Task: estimate the r²SCAN+rVV10 result for Bi$_4$GeTe$_6$S (P-3m1, No. 164).
Answer: average Bi vibrational frequency ω$_{av}$ 70 cm^-1, average Ge vibrational frequency ω$_{av}$ 90 cm^-1, average Te vibrational frequency ω$_{av}$ 94 cm^-1 and average S vibrational frequency ω$_{av}$ 158 cm^-1

Task: estimate the r²SCAN+rVV10 result for SrCa$_2$Te$_3$ (Immm, No. 71).
Answer: average Sr vibrational frequency ω$_{av}$ 114 cm^-1, average Ca vibrational frequency ω$_{av}$ 153 cm^-1 and average Te vibrational frequency ω$_{av}$ 92 cm^-1

Task: estimate the DFT (r2SCAN) result for GaAl$_7$N$_8$ (Cm, No. 8).
Answer: average Ga vibrational frequency ω$_{av}$ 247 cm^-1, average Al vibrational frequency ω$_{av}$ 436 cm^-1 and average N vibrational frequency ω$_{av}$ 623 cm^-1

Task: estimate the DFT (r2SCAN) result for Ba$_2$MgB$_6$O$_{12}$ (R-3, No. 148).
Answer: average Ba vibrational frequency ω$_{av}$ 100 cm^-1, average Mg vibrational frequency ω$_{av}$ 298 cm^-1, average B vibrational frequency ω$_{av}$ 910 cm^-1 and average O vibrational frequency ω$_{av}$ 524 cm^-1

Q: What does DFT (r2SCAN) give for Sr$_3$ZnPtO$_6$ (R-3c, No. 167)?
A: The average Sr vibrational frequency ω$_{av}$ is 147 cm^-1, the average Zn vibrational frequency ω$_{av}$ is 154 cm^-1, the average Pt vibrational frequency ω$_{av}$ is 201 cm^-1 and the average O vibrational frequency ω$_{av}$ is 390 cm^-1.

Q: What does DFT (r2SCAN) give for Np(P$_2$S$_6$)$_2$ (I4$_1$/a, No. 88)?
A: The average Np vibrational frequency ω$_{av}$ is 91 cm^-1, the average P vibrational frequency ω$_{av}$ is 398 cm^-1 and the average S vibrational frequency ω$_{av}$ is 242 cm^-1.

Q: What does r²SCAN+U+rVV10 give for CoO$_2$ (C2/m, No. 12)?
A: The average Co vibrational frequency ω$_{av}$ is 348 cm^-1 and the average O vibrational frequency ω$_{av}$ is 509 cm^-1.

Q: What does r²SCAN+U give for Cr$_2$(SO$_4$)$_3$ (R-3, No. 148)?
A: The average Cr vibrational frequency ω$_{av}$ is 311 cm^-1, the average S vibrational frequency ω$_{av}$ is 697 cm^-1 and the average O vibrational frequency ω$_{av}$ is 531 cm^-1.

Task: estimate the r²SCAN+U result for Mg$_2$MnNbO$_6$ (P1, No. 1).
Answer: average Mg vibrational frequency ω$_{av}$ 321 cm^-1, average Mn vibrational frequency ω$_{av}$ 274 cm^-1, average Nb vibrational frequency ω$_{av}$ 249 cm^-1 and average O vibrational frequency ω$_{av}$ 440 cm^-1

Task: estimate the DFT (r2SCAN) result for FePt3O8 (P63mc).
Answer: average Fe vibrational frequency ω$_{av}$ 216 cm^-1, average Pt vibrational frequency ω$_{av}$ 202 cm^-1 and average O vibrational frequency ω$_{av}$ 485 cm^-1

Q: What does DFT (r2SCAN) give for TlTaWO$_6$ (Ima2, No. 46)?
A: The average Tl vibrational frequency ω$_{av}$ is 32 cm^-1, the average Ta vibrational frequency ω$_{av}$ is 172 cm^-1, the average W vibrational frequency ω$_{av}$ is 198 cm^-1 and the average O vibrational frequency ω$_{av}$ is 449 cm^-1.

Task: estimate the DFT (r2SCAN) result for AgCu$_4$(AsO$_4$)$_3$ (C2/c, No. 15).
Answer: average Ag vibrational frequency ω$_{av}$ 76 cm^-1, average Cu vibrational frequency ω$_{av}$ 200 cm^-1, average As vibrational frequency ω$_{av}$ 318 cm^-1 and average O vibrational frequency ω$_{av}$ 457 cm^-1

Q: What does r²SCAN+rVV10 give for Cs2Zn3S4 (Ibam)?
A: The average Cs vibrational frequency ω$_{av}$ is 63 cm^-1, the average Zn vibrational frequency ω$_{av}$ is 145 cm^-1 and the average S vibrational frequency ω$_{av}$ is 232 cm^-1.

Task: estimate the DFT (r2SCAN) result for AgCr$_2$S$_4$ (Fd-3m, No. 227).
Answer: average Ag vibrational frequency ω$_{av}$ 101 cm^-1, average Cr vibrational frequency ω$_{av}$ 201 cm^-1 and average S vibrational frequency ω$_{av}$ 257 cm^-1

Q: What does DFT (r2SCAN) give for HgZnO2 (Pna21)?
A: The average Hg vibrational frequency ω$_{av}$ is 91 cm^-1, the average Zn vibrational frequency ω$_{av}$ is 184 cm^-1 and the average O vibrational frequency ω$_{av}$ is 399 cm^-1.

Q: What does DFT (r2SCAN) give for Ba$_2$TiO$_3$(TeO$_3$) (R3, No. 146)?
A: The average Ba vibrational frequency ω$_{av}$ is 93 cm^-1, the average Ti vibrational frequency ω$_{av}$ is 327 cm^-1, the average Te vibrational frequency ω$_{av}$ is 187 cm^-1 and the average O vibrational frequency ω$_{av}$ is 338 cm^-1.

Task: estimate the r²SCAN+U+rVV10 result for LiCrBr$_4$ (P2/m, No. 10).
Answer: average Li vibrational frequency ω$_{av}$ 263 cm^-1, average Cr vibrational frequency ω$_{av}$ 229 cm^-1 and average Br vibrational frequency ω$_{av}$ 120 cm^-1

Task: estimate the DFT (r2SCAN) result for CuNb$_3$O$_8$ (P2$_1$/c, No. 14).
Answer: average Cu vibrational frequency ω$_{av}$ 110 cm^-1, average Nb vibrational frequency ω$_{av}$ 238 cm^-1 and average O vibrational frequency ω$_{av}$ 426 cm^-1

Task: estimate the DFT (r2SCAN) result for HfTi2Ni3PdAs4 (Pm).
Answer: ⟨ω$_{ph}$⟩ 184 cm^-1, Debye temperature from the mean phonon frequency 352 K, maximum phonon gap width Δω$_{max}$ 14 cm^-1, zero-point vibrational energy 34.2 meV/atom and constant-volume specific heat capacity at 298 K 0.298 J g⁻¹ K⁻¹

Q: What does DFT (r2SCAN) give for Ca$_4$MgSi$_2$N$_6$ (Fddd, No. 70)?
A: The average Ca vibrational frequency ω$_{av}$ is 208 cm^-1, the average Mg vibrational frequency ω$_{av}$ is 307 cm^-1, the average Si vibrational frequency ω$_{av}$ is 522 cm^-1 and the average N vibrational frequency ω$_{av}$ is 508 cm^-1.

Task: estimate the r²SCAN+rVV10 result for Ba2ZnSi2S7 (C2/c).
Answer: average Ba vibrational frequency ω$_{av}$ 80 cm^-1, average Zn vibrational frequency ω$_{av}$ 152 cm^-1, average Si vibrational frequency ω$_{av}$ 392 cm^-1 and average S vibrational frequency ω$_{av}$ 244 cm^-1

Q: What does DFT (r2SCAN) give for Y$_3$Au$_3$Sb$_4$ (I-43d, No. 220)?
A: The average Y vibrational frequency ω$_{av}$ is 120 cm^-1, the average Au vibrational frequency ω$_{av}$ is 87 cm^-1 and the average Sb vibrational frequency ω$_{av}$ is 120 cm^-1.

Task: estimate the DFT (r2SCAN) result for Mg2MnN2 (C2/m).
Answer: average Mg vibrational frequency ω$_{av}$ 309 cm^-1, average Mn vibrational frequency ω$_{av}$ 224 cm^-1 and average N vibrational frequency ω$_{av}$ 501 cm^-1

Q: What does r²SCAN+U give for NiPtGeO$_6$ (P-31c, No. 163)?
A: The ⟨ω$_{ph}$⟩ is 390 cm^-1, the Debye temperature from the mean phonon frequency is 749 K, the maximum phonon gap width Δω$_{max}$ is 61 cm^-1, the zero-point vibrational energy is 72.6 meV/atom and the constant-volume specific heat capacity at 298 K is 0.389 J g⁻¹ K⁻¹.

Task: estimate the DFT (r2SCAN) result for Ag$_2$BeSnS$_4$ (I-42m, No. 121).
Answer: average Ag vibrational frequency ω$_{av}$ 67 cm^-1, average Be vibrational frequency ω$_{av}$ 444 cm^-1, average Sn vibrational frequency ω$_{av}$ 142 cm^-1 and average S vibrational frequency ω$_{av}$ 254 cm^-1

Q: What does DFT (r2SCAN) give for SrLaO$_2$(O$_2$) (Cm, No. 8)?
A: The ⟨ω$_{ph}$⟩ is 273 cm^-1, the Debye temperature from the mean phonon frequency is 524 K, the maximum phonon gap width Δω$_{max}$ is 601 cm^-1, the zero-point vibrational energy is 50.8 meV/atom and the constant-volume specific heat capacity at 298 K is 0.438 J g⁻¹ K⁻¹.

Task: estimate the DFT (r2SCAN) result for NbVP (Pnma, No. 62).
Answer: average Nb vibrational frequency ω$_{av}$ 174 cm^-1, average V vibrational frequency ω$_{av}$ 257 cm^-1 and average P vibrational frequency ω$_{av}$ 348 cm^-1

Task: estimate the DFT (r2SCAN) result for Sr2Ag(BO3)2 (C2/m).
Answer: average Ag vibrational frequency ω$_{av}$ 152 cm^-1, average Sr vibrational frequency ω$_{av}$ 129 cm^-1, average B vibrational frequency ω$_{av}$ 880 cm^-1 and average O vibrational frequency ω$_{av}$ 451 cm^-1

Q: What does DFT (r2SCAN) give for stannite Cu$_2$MnSnS$_4$?
A: The ⟨ω$_{ph}$⟩ is 194 cm^-1, the Debye temperature from the mean phonon frequency is 372 K, the maximum phonon gap width Δω$_{max}$ is 70 cm^-1, the zero-point vibrational energy is 36.1 meV/atom and the constant-volume specific heat capacity at 298 K is 0.425 J g⁻¹ K⁻¹.

Q: What does r²SCAN+rVV10 give for Cu$_2$CdGeTe$_2$Se$_2$ (C2, No. 5)?
A: The ⟨ω$_{ph}$⟩ is 133 cm^-1, the Debye temperature from the mean phonon frequency is 256 K, the maximum phonon gap width Δω$_{max}$ is 23 cm^-1, the zero-point vibrational energy is 24.8 meV/atom and the constant-volume specific heat capacity at 298 K is 0.264 J g⁻¹ K⁻¹.

Task: estimate the DFT (r2SCAN) result for Ag$_5$AuF$_8$ (I-4, No. 82).
Answer: average Ag vibrational frequency ω$_{av}$ 78 cm^-1, average Au vibrational frequency ω$_{av}$ 133 cm^-1 and average F vibrational frequency ω$_{av}$ 242 cm^-1

Q: What does DFT (r2SCAN) give for MgCrVS4 (Imma)?
A: The ⟨ω$_{ph}$⟩ is 244 cm^-1, the Debye temperature from the mean phonon frequency is 468 K, the maximum phonon gap width Δω$_{max}$ is 17 cm^-1, the zero-point vibrational energy is 45.4 meV/atom and the constant-volume specific heat capacity at 298 K is 0.602 J g⁻¹ K⁻¹.